gaseous MoO2F2, name: difluorodioxomolybdenum
functional: binary-encounter-Bethe (BEB) theory on G0W0 levels//ωB97X-D3(BJ)
remark: not checked against measurements
total electron-impact ionization cross section at 200 eV: 8.20 Å²
total electron-impact ionization cross section at 500 eV: 5.34 Å²
total electron-impact ionization cross section at 1000 eV: 3.38 Å²

α-SnO, K_Sn–Y_Sn pair, charge 0, atom: K with 4 O at 2.61 to 2.66 Å, part of the defect
functional: r2SCAN
ground-state Bader charge of K: 0.80 e